1. CaZnAs (C2/m), (010) surface, 12.6 Å film: DFT-PBEsol E_vac − E_CBM 2.98 eV
2. AgBSe2 (No. 122), (110) surface, film 8.0 angstroms in thickness: DFT-r2SCAN E_vac − E_CBM 3.64 eV
3. AgAlCd2O4 (No. 121), (100) surface, film 10.1 angstroms in thickness: DFT-HSE06 E_vac − E_CBM 5.84 eV
4. tetragonal TlS (I4/mcm), (100) surface, 3.8 Å film: DFT-HSE06 E_vac − E_CBM 4.09 eV
5. BaBi2Li2Sr (No. 164), (11-20) surface, film 7.4 angstroms in thickness: DFT (LDA) E_vac − E_CBM 2.87 eV
6. HfS8Sn2Zr (No. 119), (100) surface, film 12.5 angstroms in thickness: DFT-PBEsol E_vac − E_CBM 5.59 eV
7. BeHgS2 (No. 160), (11-20) surface, film 3.7 angstroms in thickness: DFT (LDA) E_vac − E_CBM 3.97 eV
8. NiO3Sr (No. 186), (10-10) surface, film 9.3 angstroms in thickness: DFT-HSE06 E_vac − E_CBM 2.25 eV
9. AlH4Na (No. 88), (101) surface, film 4.5 angstroms in thickness: DFT (LDA) E_vac − E_CBM 2.07 eV
10. AsS2, neutral sulfur-site vacancy (next to 2 As) in a sheet, 30-site supercell: DFT (LDA) (remark: doubtful) E_vac − E_CBM 4.13 eV
11. InN3ScY (No. 129), (100) surface, film 9.9 angstroms in thickness: DFT (LDA) E_vac − E_CBM 3.63 eV
12. HNSr (No. 63), (001) surface, film 16.3 angstroms in thickness: optB88-vdW E_vac − E_CBM 1.66 eV
13. AuBiTe (P213), (001) surface, 3.4 Å film: DFT-r2SCAN E_vac − E_CBM 4.36 eV
14. Se2SnZn (No. 186), 2D sheet, N = 3 layers: HISS (remark: doubtful) E_vac − E_CBM 6.78 eV
15. Ba4BrSbTe2 (No. 139), (100) surface, film 6.9 angstroms in thickness: SCAN E_vac − E_CBM 2.19 eV
16. I2La2Pb (No. 166), 2D sheet, N = 2 layers: HSEsol E_vac − E_CBM 4.07 eV
17. Br2CdI2Pb (No. 12), 2D sheet, N = 2 layers: r2SCAN+D3(BJ) E_vac − E_CBM 3.64 eV
18. InGa3N2As2 (R3m), (11-20) surface, 9.1 Å film: DFT (LDA) E_vac − E_CBM 4.57 eV
19. BaLiP (No. 194), (11-20) surface, film 4.5 angstroms in thickness: WC E_vac − E_CBM 1.55 eV
20. BaIO6Rh (No. 149), (11-20) surface, film 10.5 angstroms in thickness: DFT-r2SCAN E_vac − E_CBM 4.48 eV
21. Ga4GeSb2Te (No. 121), (100) surface, film 12.1 angstroms in thickness: DFT-PBEsol E_vac − E_CBM 3.96 eV
22. MgO3Ti (No. 2), (100) surface, film 5.0 angstroms in thickness: DFT-r2SCAN E_vac − E_CBM 2.01 eV
23. WMoSe2Te2, neutral W-on-Mo antisite in a sheet, 36-atom cell: HISS E_vac − E_CBM 3.71 eV
24. F4O2Rb2Te (No. 12), (110) surface, film 5.2 angstroms in thickness: DFT-PBEsol E_vac − E_CBM 2.30 eV